DFT results

ZnSbS3 (C2/m)
functional: LDA
heat of formation: -0.27 eV atom⁻¹